{"compound": "SrCu(CO3)2", "space_group": "P-1", "method": "r²SCAN+U", "copper 3d occupation number per atom": 9.2, "Cu 3d-band center vs. VBM (occupied states) [eV]": -3.35, "carbon 2p occupation number per atom": 1.4, "C 2p-band center vs. VBM (occupied states) [eV]": -6.28, "oxygen 2p occupation number per atom": 4.8, "O 2p-band center vs. VBM (occupied states) [eV]": -3.43}
{"compound": "ScTa2Ru3", "space_group": "No. 123", "method": "r2SCAN meta-GGA", "total spin magnetization with SOC [μB per formula unit]": 0.26}
{"compound": "Cs3Pu2Cl8", "space_group": "No. 2", "method": "r²SCAN+rVV10", "volume per atom [Å3/atom]": 35.0}
{"compound": "Ca2Ga2Sn", "space_group": "No. 65", "method": "r2SCAN meta-GGA", "elastic modulus c44 [GPa]": 35.0, "elastic modulus c55 [GPa]": 41.1, "elastic modulus c66 [GPa]": 35.3}